r2SCAN+rVV10 run on a 5-atom Sb cluster on monolayer 1T-PtSe2, lowest form found, unreacted with the surface (remark: this method missed its lab check) finished: binding energy per atom against free atoms (positive if bound) = 2.33 eV, energy to split into adsorbed clusters of 3 and 2 atoms = 2.19 eV
rev-vdW-DF2 run on a 5-atom Nb cluster on α-cristobalite SiO2(101) with 2.4 OSiMe3 and 2.4 OH per nm², lowest form found, unreacted with the surface (remark: the same calculation in r2SCAN+rVV10 missed its lab check; may include a change of the surface itself; an atom lies within the surface; rests on an intact structure that is metastable against reacting with the surface; the program warned about an electronic state) finished: binding energy per atom against free atoms (positive if bound) = 4.51 eV
rev-vdW-DF2 run on Mn4 cluster on freestanding monolayer MoS2 with one in 16 top S atoms missing, most stable configuration found, no reaction with the surface (remark: the same calculation in r2SCAN+rVV10 missed its lab check) finished: binding energy per atom against free atoms (positive if bound) = 2.57 eV
rev-vdW-DF2 run on a 2-atom Nb cluster on monolayer WS2, lowest form found, unreacted with the surface (remark: the same calculation in r2SCAN+rVV10 missed its lab check; the program warned about an electronic state) finished: binding energy per atom against free atoms (positive if bound) = 3.79 eV
r2SCAN+rVV10 run on Mn_3 cluster on the clean InP(110) surface, most stable configuration found, no reaction with the surface (remark: this method missed its lab check; an atom lies within the surface; rests on an intact structure that is metastable against reacting with the surface) finished: binding energy per atom against free atoms (positive if bound) = 2.79 eV
PBEsol run on Nb_4 cluster on the clean MgO(100) surface, most stable configuration found, no reaction with the surface (remark: the same calculation in r2SCAN+rVV10 missed its lab check; the program warned about an electronic state) finished: binding energy per atom against free atoms (positive if bound) = 5.00 eV
PBEsol run on Sb_5/F-TiN(111) (full F layer on the next N sites), most stable configuration found, no reaction with the surface (remark: the same calculation in r2SCAN+rVV10 missed its lab check; an idealized termination) finished: binding energy per atom against free atoms (positive if bound) = 2.48 eV, energy to split into adsorbed clusters of 3 and 2 atoms = 2.66 eV
HSE06+D3(BJ)//r2SCAN+rVV10 run on 2-atom Mn nanocluster on the CH3-capped Si(111) surface, one CH3 per top Si atom, most stable configuration found, no reaction with the surface (remark: the same calculation in r2SCAN+rVV10 missed its lab check; may include a change of the surface itself; an atom lies within the surface; another search's cluster is lower in this method; rests on an intact structure that is metastable against reacting with the surface) finished: binding energy per atom against free atoms (positive if bound) = 0.10 eV